Computed values

Ti₇FeCo₅ (Cm) by DFT (PBEsol) => ρ_calc 6.774 g/cm3, mean nearest-neighbour distance 2.460 Å, lattice constant a 8.433 Å, b lattice parameter 4.872 Å, c lattice constant 8.640 Å, lattice parameter β (conventional cell) 108.8 °
Ca₆NiAs₂ (P6̄2m) by DFT (PBEsol) => density of electronic states g(E) within roughly 0.4 eV on either side of the Fermi level 0.542 states/eV per atom
GaAl3As3Sb (P3m1), (11-20) surface, 10.2 Å film by hybrid DFT (HSE06) => calculated smallest valence-to-conduction band gap at the same k-point 1.834 eV
V2Pt3Se5Te5 (Cm), sheet, 1 layer by r²SCAN+rVV10 => density of electronic states g(E) within roughly 0.2 eV on either side of the Fermi level 0.238 states/eV per atom, spin polarization around the Fermi energy 20.91 %, largest local spin magnetic moment μ_spin 1.390 Bohr magnetons
Fe₂Co₇Si₃ (Immm) by DFT (PBEsol) => ΔHf -0.37 eV atom⁻¹
Ti₆Ir₇Al₁₆ (Fm3̄m), neutral Al-on-Ti antisite, cell size N_atoms = 29 by DFT (r2SCAN) => density of electronic states g(E) within roughly 0.4 eV on either side of the Fermi level 0.457 states/eV per atom
OsOCl2 (Immm), sheet, 2 layers by r²SCAN+D3(BJ) (remark: doubtful) => E_vac − EF 5.17 eV
PdCu₂Al₃ (P4/mmm) by DFT (PBEsol) => density of electronic states g(E) within roughly 0.4 eV on either side of the Fermi level 0.226 states/eV per atom